ordered PtSe0.25S0.75 (Pm-3m) | GFN1-xTB (tight binding) (remark: doubtful: the cell and its end members may not have kept one structure) | excess enthalpy over a mechanical mixture of Fm-3m PtS and Fm-3m PtSe 7.123 meV/atom
ordered PtSe0.75S0.25 (Pm-3m) | DFT (PBEsol) (remark: doubtful: the cell and its end members may not have kept one structure) | excess enthalpy over a mechanical mixture of Fm-3m PtS and Fm-3m PtSe 25.62 meV/atom
ordered PtSe0.5S0.5 (P4/mmm) | RPA@r2SCAN | excess enthalpy over a mechanical mixture of Fm-3m PtS and Fm-3m PtSe 11.21 meV/atom